First-principles data

* tetragonal Tl2SeBr6 (I4/m), neutral Se-on-Br antisite (site 1 of 2), 36 atoms/cell: TPSSh net spin moment of the cell 1 μB, largest spin moment on one atom 0.479 μB
* hexagonal Ti3Co2Li3 (P-62m): MACE-MPA-0 (machine-learned potential) volume 15 Å³ per atom